First-principles data

Calculations on an N atom (bonded to 3 Si, and to Al of the surface) of intact adsorbed trisilylamine on bare α-Al2O3(0001) (coverage 0.73 per nm²) with r²SCAN ΔSCF on r²SCAN+rVV10 geometries (remark: its lab check passed, but had no case like this; at best metastable, as a reacted form is lower) yield a core-level N 1s binding energy (from the vacuum level of the adsorbate-free surface, calibrated to one measured line) of 403.13 eV.
With transition-state theory on rev-vdW-DF2//r²SCAN+rVV10, we obtain for the reaction O-H* + Ru(tmm)(CO)3 → O-Ru(CO)3(tmm·H)* (Ru(tmm)(CO)3 = tricarbonyl(trimethylenemethane)ruthenium) at a full inhibitor layer of acetic acid (bound by AcOH + OH* → C2H3O2* + H2O; 3.4 per nm²), less one molecule per cell, on amorphous WO3 with 4.1 OH per nm² (a model of tungsten's native oxide) (1.46 nm² cell, gas at 10 Pa) (remark: not checked against measurements; from a constrained structure, not a true saddle; one patch of a glass that a learned potential made; the product can fall back, so it assumes a further step that takes 1 s; with estimated vibrations) a log10 of the net rate per site in s⁻¹, ignoring competing reactions (150 °C) of -9.4, a log10 of the net rate per site in s⁻¹, ignoring competing reactions (250 °C) of -10.3 and a log10 of the net rate per site in s⁻¹, ignoring competing reactions (350 °C) of -10.8.
With r²SCAN+rVV10, we obtain for one CH4 molecule in a-SiO2 (TS geometry at one supercell's bottleneck, ringed by 9 Si and 9 O atoms and centred 2.59 Å from the nearest atom of the empty host, with a closest H–O contact of 2.31 Å) (remark: a learned potential made the glass) a harmonic wavenumber of the guest with the glass held still (highest mode) of 3180 cm-1, a harmonic wavenumber of the guest with the glass held still (2nd highest mode) of 3170 cm-1, a harmonic wavenumber of the guest with the glass held still (3rd highest mode) of 3150 cm-1, a harmonic wavenumber of the guest with the glass held still (4th highest mode) of 3040 cm-1, a harmonic wavenumber of the guest with the glass held still (5th highest mode) of 1560 cm-1 and a harmonic wavenumber of the guest with the glass held still (6th highest mode) of 1550 cm-1.
Calculations on Ge on Si's site next to interstitial Cr in diamond cubic Si [Fd-3m] (charge +1, spin 5/2, about C2v symmetry, nucleus: Si with 4 Si at 2.33 to 2.35 Å, 4.8 Å from the atom with the most spin, mean of 2 alike) with DD-PBE0 on HSE06 geometries yield a net spin on the atom (in its Voronoi cell) of 0.014 electrons.
With ωB97M-V//ωB97X-D3(BJ), we obtain for the MoO(OH)2⁻ + O dissociation channel of electron attachment to an isolated MoO2(OH)2 molecule (remark: not checked against measurements) a thermochemical threshold energy at 0 K of 5.00 eV.
With r²SCAN-D4/SMD//B3LYP-D4, we obtain for the formation of SbH2Br and InBr(OH)2(H2O) from Br2 and In(OH)2(SbH2)(H2O) in aqueous solution (1 molar in pure water, molecules treated as undissociated, explicit solvent omitted) (remark: checked against only a few measurements) a Gibbs energy of reaction at 25 °C of -235.4 kJ/mol.
Calculations on the reaction Si-O + HF → Si-F + H-O of one molecule with one Si-O bond in amorphous SiO2 with one OH group per six Si atoms (Si36O75H6 model) (one site chosen for a low-lying TS, d(Si–O) = 1.64 Å, ∠Si–O–Si = 120°, 4 O on the attacked Si, 2 Si on the leaving O) with r²SCAN+rVV10 (remark: not checked against measurements; the glass is a bond-switching model; counted from a lower form of the glass) yield an energy of the molecule beside the bond before it reacts (relative to the free gas and the empty glass) of -0.54 eV.
With ωB97X-D3(BJ), we obtain for gaseous Rh(CH2CHCH2)(SiH3)2(CO)2 a dipole moment of 3.28 D.
With LAK + Boltzmann transport with a constant mean free path, we obtain for RhSn2 [#64] (r2SCAN-optimized geometry with lattice parameters b < c < a) (remark: the same calculation in r2SCAN missed its lab check; so anisotropic that a polycrystal's value can lie far from the mean) an apparent carrier density from the size of the mean Hall coefficient at 295 K of 1.32 ×10²² cm⁻³ and a Hall mobility at 295 K per nm of mean free path of 2.08 cm²/(V s).
With r2SCAN, we obtain for an O atom (bonded to 1 In and 2 Ga; 3.50 Å from the defect) at interstitial H (charge +1; as a hydroxyl; nearest metals Ga at 2.5 Å, Ga at 2.5 Å, Ga at 2.7 Å, Ga at 2.7 Å and Ga at 2.8 Å) in amorphous oxide with a metal composition of In:Ga:Zn = 1:4:1 (remark: not checked against measurements; a learned potential made the glass; without the cell's charged background, about 0.2 eV higher per unit of positive charge; with the core hole its sign may differ) an initial-state O 1s binding-energy shift (relative to its element's mean in the defect-free film) of 0.06 eV and an initial-state O 1s binding-energy shift (relative to the same atom without the defect) of 0.07 eV.
Calculations on fluorine substituting for oxygen in amorphous indium zinc oxide with In:Zn = 2:1 (O site with d(O–Zn) = 1.90 Å and d(O–In) = 2.05, 2.08 Å in the defect-free cell, εF at CBM, μ = ½E(F2) and ½E(O2)) with HSE06 (relaxed in HSE06) (remark: a learned potential made the glass; not checked against measurements; one site in one model; the ion has left its site, so it's more like an interstitial near a neutral vacancy; includes a lasting rearrangement of the glass) yield a formation energy (charge -1) of 0.30 eV.
With r2SCAN, we obtain for a free-standing 1.17 nm thick (110) film of Ta [Im-3m] (5 atomic layers, with 6.5 Cl atoms/nm² adsorbed in an ordered layer on the top face) a height of Cl above the film's highest atom of 1.84 Å and a shortest distance from adsorbed Cl to Ta of 2.57 Å.
With HISS, we obtain for a vacancy–F defect pair (V(O)–F(O)) in monoclinic HfO2 (3-fold Hf-coordinated O site (mean distance 2.08 Å) and 3-fold Hf-coordinated O site (mean distance 2.08 Å), total magnetic moment 0 μB for q = +3 and 1 μB for q = +2) (remark: the pair isn't bound at some charges; the host also self-traps holes; such values missed their lab check) a vertical emission energy if radiative (hole capture at charge +2) of 2.69 eV and a vertical photoionization energy (hole release from charge +3) of 5.49 eV.
Calculations on a C dangling bond (backed by three Si) near the interface of SiO2 on the polar faces of 4H-SiC (0.8 Å into the 4H-SiC from interface 2, the C face, (000-1), of 4H-SiC against SiO2, total charge -1, reaction: C-H + H in a bond of the channel → bare C + H2) with HSE06 + transition-state theory with a kT/h prefactor (remark: one path at one site in one model; this method missed its lab check) yield a log10 of the zero-point-corrected forward rate per second (at 125 °C) of 1.1, a log10 of the zero-point-corrected forward rate per second (at 400 °C) of 6.1, a log10 of the zero-point-corrected reverse rate per second (at 125 °C) of 2.8 and a log10 of the zero-point-corrected reverse rate per second (at 400 °C) of 7.2.
With harmonic transition-state theory on optB88-vdW//rev-vdW-DF2, we obtain for the elementary step SiCl2CH2CHCH2* → SiClCH2CHCH2* + Cl* at the Co/Si-terminated (100) surface of CoSi (remark: the same calculation in rev-vdW-DF2 missed its lab check on barriers) a log10 of the forward rate constant in s⁻¹ (200 °C) of 8.0, a log10 of the forward rate constant in s⁻¹ (300 °C) of 8.8, a log10 of the forward rate constant in s⁻¹ (400 °C) of 9.3 and a log10 of the backward rate constant in s⁻¹ (300 °C, per site at unit coverages) of 10.2.
With r2SCAN, we obtain for an In atom (bonded to 6 O; 3.34 Å from the defect) at interstitial H (charge -1; as a hydroxyl; nearest metals In at 2.6 Å, In at 2.7 Å, In at 2.8 Å, In at 2.9 Å and In at 2.9 Å) in amorphous In2O3 (remark: such values missed their lab check, which had only other elements; a learned potential made the glass; it may ionize in a larger cell; metals trap two of the electrons, and in HSE06 such forms are almost never as stable as charge +1; includes a lasting rearrangement of the glass) a quadrupole coupling C_Q of ¹¹⁵In of -138 MHz and a field-gradient asymmetry η of 0.21.
With r2SCAN, we obtain for an In atom (bonded to 4 O; to 5 O without the defect; 2.46 Å from the defect) at an O vacancy holding one H (charge -1; as H on metal; the missing O was bonded to 3 In and 1 Zn; nearest metals In at 1.7 Å, In at 2.1 Å, In at 2.5 Å, In at 2.7 Å and Zn at 3.7 Å) in amorphous In-Ga-Zn oxide (In:Ga:Zn = 3:1:2) (remark: such values missed their lab check, which had only other elements; a learned potential made the glass; it may ionize in a larger cell; metals trap two of the electrons, and in HSE06 such forms are almost never as stable as charge +1) a quadrupole coupling C_Q of ¹¹⁵In of -292 MHz and a field-gradient asymmetry η of 0.81.
Calculations on the gas-phase dissociative electron attachment e⁻ + SiMe3(OAc) → SiMe2(OAc) + CH3⁻ with r²SCAN-D4//ωB97X-D3(BJ) (remark: not checked against measurements) yield a thermochemical threshold energy at 0 K of 3.75 eV.
With transition-state theory on rev-vdW-DF2//r²SCAN+rVV10, we obtain for the reaction Ru(C6H6)(chd) → Ru(chd)* + C6H6* (Ru(C6H6)(chd) = (benzene)(1,3-cyclohexadiene)ruthenium) on bare (0001) face of cobalt (supercell area 0.84 nm², p_gas = 10 Pa) (remark: this method missed its lab check on sticking probabilities; a higher saddle may lie on the way; crowded by its periodic images; the adsorbed molecule has a nearly broken bond; the saddle may be that of another motion) a Arrhenius activation energy of the reaction from the adsorbed state (250 °C) of 0.59 eV, a log10 of the rate constant of the reaction from the adsorbed state in s⁻¹ (250 °C) of 6.9 and a log10 of the forward rate per site in s⁻¹, ignoring the reverse reaction (250 °C) of 4.2.
Calculations on the reaction CH3C(O)2CHC(C)O* → CH3C(CH)(O)O* + CCO* on Ru(10-11) with harmonic transition-state theory on optB88-vdW//rev-vdW-DF2 (remark: the same calculation in rev-vdW-DF2 missed its lab check on barriers) yield a log10 of the forward rate constant in s⁻¹ (200 °C) of 2.5, a log10 of the forward rate constant in s⁻¹ (300 °C) of 4.6, a log10 of the forward rate constant in s⁻¹ (400 °C) of 6.0 and a log10 of the backward rate constant in s⁻¹ (300 °C, per site at unit coverages) of 1.3.
With r2SCAN, we obtain for a (100)-oriented MoSi2 surface [#139] (C11b structure, 16.0 Å thick slab, relaxed (1×1) surface cell, cleaved at an interlayer spacing of 1.60 Å, mixed Mo–Si termination on both surfaces) a work function of 4.75 eV. Measurements on MoSi2 (I4/mmm) find a work function of 4.73 eV.
With r²SCAN ΔSCF, we obtain for an added Al atom (bonded to 4 O at 1.77 to 1.82 Å; 2.8 Å into the monoclinic HfO2(001) from the electrode's outer plane) at Al on Hf's site (2.8 Å into the monoclinic HfO2(001) from the electrode's outer plane) in a stack of m-phase HfO2(001) contacted on both sides by Ti3AlC(001) (remark: atoms' shifts narrowly missed their lab check; one small model of the interface; the stack's own moments are left out) a core-level Al 2p binding energy (from the Fermi level, calibrated to one measured line) of 75.30 eV.
Calculations on RuAl [#221] (under uniaxial tension along [221], all other stress components relaxed) with r2SCAN (remark: run without spin, though a magnetic state lies lower at the highest stress; past the first instability in r2SCAN) yield a lowest phonon frequency (over a small supercell's wavevectors without the translations, negative if imaginary, at 15% tensile strain) of -1.57 THz.
With PBE0-D3(BJ)//ωB97X-D3(BJ), we obtain for the gas-phase ion-pair formation e⁻ + In(O)Me → InO⁻ + CH3⁺ + e⁻ (remark: not checked against measurements) a thermochemical threshold energy at 0 K of 10.07 eV.